We ran r²SCAN + Landauer transport on the Σ11 (110) twist grain boundary in bcc Ta (remark: this method missed its lab check) and found that its specific resistance is 0.607 fΩ m², its mean electron reflection probability is 50.9 % and its Landauer conductance per area is 0.8400 ×10¹⁵ S/m².
When the asymmetric 71° grain boundary (0 0 1)/(-2 0 1) in δ-Ni2Si is calculated with r²SCAN + Landauer transport (remark: this method missed its lab check on pure metals' clean boundaries), the specific resistance is 1.66 fΩ m², the mean electron reflection probability (incident from the (0 0 1) grain) is 48.2 %, the mean electron reflection probability (incident from the (-2 0 1) grain) is 54.0 % and the Landauer conductance per area is 0.3085 ×10¹⁵ S/m².
We ran r²SCAN + Landauer transport on the Σ5 (670)/(9-20)[001] asymmetric tilt grain boundary in fcc Cu (remark: this method missed its lab check) and found that its specific resistance is 0.196 fΩ m², its mean electron reflection probability (incident from the (670) grain) is 19.8 %, its mean electron reflection probability (incident from the (9-20) grain) is 17.1 % and its Landauer conductance per area is 0.9397 ×10¹⁵ S/m².
We ran PBEsol + Landauer transport on the hcp Ru(0001) / 7 atomic planes of N-terminated WC-type TaN(0001) / hcp Ru(0001) junction (bottom/middle/top, surface cell ratio 16:13:16, ε_max = 1.4%, in-plane rotation of close-packed rows between adjacent crystals 14° (lower interface), 14° (upper interface)) (remark: the same calculation in r2SCAN missed its lab check on sharp joins of pure metals; an idealized interface) and found that its specific resistance is 8.56 fΩ m², its mean electron reflection probability is 93.5 % and its Landauer conductance per area is 0.1092 ×10¹⁵ S/m².
When the Si-terminated fluorite CoSi2(111) / 3 atomic planes of Ta-terminated rock-salt TaN(111) / Si-terminated fluorite CoSi2(111) junction (listed from the bottom up, matched at 9:13:9 surface cells, strained by up to 0.4%, each crystal's close-packed rows turned from the last one's by 14° then 14°, the two leads aligned) is calculated with PBEsol + Landauer transport (remark: the same calculation in r2SCAN missed its lab check on sharp joins of pure metals; an idealized interface), the specific resistance is 2.55 fΩ m², the mean electron reflection probability is 68.2 % and the Landauer conductance per area is 0.2670 ×10¹⁵ S/m².
We ran PBEsol with spin–orbit coupling + Landauer transport on the CsCl-type IrAl(110) / about 10 Å of melt-quenched TaN / CsCl-type IrAl(110) junction (lowest total energy among 3 small samples, stack order bottom → top, close-packed rows aligned parallel) (remark: the same calculation in r2SCAN missed its lab check on sharp joins of pure metals; a learned potential made the glass) and found that its specific resistance is 16.5 fΩ m², its mean electron reflection probability is 83.4 % and its Landauer conductance per area is 0.05042 ×10¹⁵ S/m².
We ran r²SCAN + Landauer transport on the asymmetric 54.0° grain boundary (-2 -11 8)/(-4 -1 2) (Σ63) in fluorite CoSi2 (remark: this method missed its lab check on pure metals' clean boundaries; may depend on the cell's size) and found that its specific resistance is 2.22 fΩ m², its mean electron reflection probability (incident from the (-2 -11 8) grain) is 64.0 %, its mean electron reflection probability (incident from the (-4 -1 2) grain) is 64.1 % and its Landauer conductance per area is 0.2886 ×10¹⁵ S/m².
We ran r²SCAN + Landauer transport on the Σ9 (111)/(-1-15)[1-10] asymmetric tilt grain boundary in CsCl-type IrAl (remark: this method missed its lab check on pure metals' clean boundaries; may not be converged) and found that its specific resistance is 12.7 fΩ m², its mean electron reflection probability (incident from the (111) grain) is 79.7 %, its mean electron reflection probability (incident from the (-1-15) grain) is 80.1 % and its Landauer conductance per area is 0.06287 ×10¹⁵ S/m².
When the fcc Rh(111) / 1 atomic plane of hcp Ru(0001) / fcc Rh(111) junction (listed from the bottom up, strained by up to 0.4%, close-packed rows parallel, the two leads twinned) is calculated with LAK + Landauer transport (remark: the same calculation in r2SCAN missed its lab check on sharp joins of pure metals; an idealized interface), the specific resistance is 0.246 fΩ m², the mean electron reflection probability is 35.4 % and the Landauer conductance per area is 1.437 ×10¹⁵ S/m².
We ran LAK + Landauer transport on the fcc Cu(111) / L12 Al3Zr(111) junction (listed from the bottom up, matched at 16:3 surface cells, strained by up to 0.5%, each crystal's close-packed rows turned from the last one's by 30°) (remark: the same calculation in r2SCAN missed its lab check on sharp joins of pure metals; an idealized interface) and found that its specific resistance is 1.40 fΩ m², its mean electron reflection probability (incident from the lower Cu) is 64.1 %, its mean electron reflection probability (incident from the upper Al3Zr) is 48.0 % and its Landauer conductance per area is 0.3991 ×10¹⁵ S/m².
When the (441)/(225) asymmetric tilt interface between two fcc Ir grains in the Σ3 misorientation about [1-10] is calculated with PBEsol with spin–orbit coupling + Landauer transport (remark: the same calculation in r2SCAN missed its lab check; may not be converged), the specific resistance is 0.318 fΩ m², the mean electron reflection probability (incident from the (441) grain) is 37.6 %, the mean electron reflection probability (incident from the (225) grain) is 38.2 % and the Landauer conductance per area is 1.193 ×10¹⁵ S/m².
When the hcp Ru(0001)/3.5 O atoms per nm²/hcp Ru(0001) junction (bottom-to-top order, close-packed directions parallel) is calculated with LAK + Landauer transport (remark: the same calculation in r2SCAN missed its lab check on sharp joins of pure metals; an idealized interface), the specific resistance is 0.195 fΩ m², the mean electron reflection probability is 25.0 % and the Landauer conductance per area is 1.281 ×10¹⁵ S/m².
We ran LAK + Landauer transport on the Σ83 (735)[11-2] symmetric tilt grain boundary in fcc Ag (remark: the same calculation in r2SCAN missed its lab check) and found that its specific resistance is 0.209 fΩ m², its mean electron reflection probability is 15.5 % and its Landauer conductance per area is 0.7431 ×10¹⁵ S/m².
We ran PBEsol + Landauer transport on the Σ3 (110) twist grain boundary in bcc W (remark: the same calculation in r2SCAN missed its lab check) and found that its specific resistance is 1.33 fΩ m², its mean electron reflection probability is 54.2 % and its Landauer conductance per area is 0.4063 ×10¹⁵ S/m².
When the bcc Mo(110) / bcc W(110) junction (listed from the bottom up, strained by up to 0.3%, each crystal's close-packed rows turned from the last one's by 32°) is calculated with LAK + Landauer transport (remark: the same calculation in r2SCAN missed its lab check; an idealized interface), the specific resistance is 1.72 fΩ m², the mean electron reflection probability (incident from the lower Mo) is 68.4 %, the mean electron reflection probability (incident from the upper W) is 50.9 % and the Landauer conductance per area is 0.3469 ×10¹⁵ S/m².
When the asymmetric 41.0° grain boundary (1 -11 7)/(3 -3 1) (Σ57) in fcc Rh is calculated with LAK + Landauer transport (remark: the same calculation in r2SCAN missed its lab check), the specific resistance is 0.416 fΩ m², the mean electron reflection probability (incident from the (1 -11 7) grain) is 49.8 %, the mean electron reflection probability (incident from the (3 -3 1) grain) is 48.9 % and the Landauer conductance per area is 1.186 ×10¹⁵ S/m².